With PBEsol, we obtain for Cs2LiInCl6 (space group R-3m) (ε_biax = +0.8% in the (0001) plane) a hole mass (harmonic mean over directions) of 1.616 m_e, an energy relative to the unstrained cell of 0.305 meV/atom and a mean in-plane stress, positive in tension of 0.307 GPa.

Calculations on AlIn3P4 (space group P-43m) (on the lattice of AlIn3As4) with r²SCAN yield a hole mass (harmonic mean over directions) of 0.160 m_e.

Calculations on trigonal Mg3As2 with revTPSS yield a hole mass (harmonic mean over directions) of 0.195 m_e.

With GFN1-xTB (tight binding), we obtain for a nanosheet of Zr2SSe3 a hole mass (harmonic mean over directions) of 2.943 m_e.

Calculations on Sc2InAl2N5 (space group R-3m) (-3.6% (11-20) biaxial strain, out-of-plane dimension fixed) with PBE yield a hole mass (harmonic mean over directions) of 0.634 m_e, an energy relative to the unstrained cell of 49.37 meV/atom and a mean in-plane stress, positive in tension of -22.23 GPa.

With LDA, we obtain for 2H-MoTe2 (space group P6_3/mmc) (1.5 GPa) a hole mass (harmonic mean over directions) of 1.279 m_e.

Calculations on rutile HfO2 with r²SCAN yield a hole mass (harmonic mean over directions) of 2.069 m_e.

Calculations on HgCd3S4 (space group P3m1) with LDA (remark: doubtful: the gap is so narrow that the bands may be inverted) yield a hole mass (harmonic mean over directions) of 0.136 m_e.

Calculations on Na2Be2AsSb (space group P-6m2) with LDA (VWN) yield a hole mass (harmonic mean over directions) of 0.306 m_e.

Calculations on SiC3O8 (space group C2) with r²SCAN yield a hole mass (harmonic mean over directions) of 1.811 m_e.

With GFN1-xTB (tight binding), we obtain for GeSi5 (space group Imm2) (+1.2% shear deformation between [100] and [001]) a hole mass (harmonic mean over directions) of 0.286 m_e, an energy relative to the unstrained cell of 0.544 meV/atom and a shear stress of 0.649 GPa.

With r2SCAN+D4, we obtain for In2PAs (space group I-42d) a hole mass (harmonic mean over directions) of 0.106 m_e.

Calculations on SnGeO4 (space group P-42_1m) with PBEsol yield a hole mass (harmonic mean over directions) of 1.419 m_e.

Calculations on Ga3AlAs3Sb (space group Cm) (uniaxial strain ∥ [001]: -1.6%) with r²SCAN yield a hole mass (harmonic mean over directions) of 0.141 m_e, an energy relative to the unstrained cell of 2.273 meV/atom and a uniaxial stress, positive in tension of -1.802 GPa.

With PBE, we obtain for ZnV2O6 (space group C2) (ε_biax = +0.75% in the (001) plane) a hole mass (harmonic mean over directions) of 2.478 m_e.

Calculations on W4SeS7 (space group Cm) (ε_biax = -3% in the (100) plane) with r2SCAN+rVV10 yield a hole mass (harmonic mean over directions) of 0.830 m_e.

With PBEsol, we obtain for Mg4GeSiO8 (space group P3m1) (ε_biax = +2.25% in the (10-10) plane) a hole mass (harmonic mean over directions) of 3.863 m_e and a mean in-plane stress, positive in tension of 5.450 GPa.

With r²SCAN, we obtain for Sc2O3 (space group Pbcn) (lattice parameters set to Y2O3 values) a hole mass (harmonic mean over directions) of 1.352 m_e.

Calculations on alpha-Ga4GeO8 (ε_biax = +1% in the (010) plane) with PBEsol yield a hole mass (harmonic mean over directions) of 3.171 m_e, an energy relative to the unstrained cell of 1.848 meV/atom and a mean in-plane stress, positive in tension of 2.987 GPa.

With revPBE, we obtain for Zr3SiO8 (space group Immm) a hole mass (harmonic mean over directions) of 1.789 m_e.

Calculations on Ba2ZrPbO6 (space group P4/mmm) with LAK (remark: doubtful) yield a hole mass (harmonic mean over directions) of 1.196 m_e.

Calculations on Cd5HgS3Se3 (space group Cm) with WC yield a hole mass (harmonic mean over directions) of 0.142 m_e.

Calculations on CdPbSeTe (space group P3m1) with revPBE+D3(BJ) yield a hole mass (harmonic mean over directions) of 0.379 m_e.

Calculations on Cd6SeSTe4 (space group P3) (uniaxial strain ∥ [1-100]: -2.4%) with r²SCAN yield a hole mass (harmonic mean over directions) of 0.257 m_e, an energy relative to the unstrained cell of 2.655 meV/atom and a uniaxial stress, positive in tension of -1.020 GPa.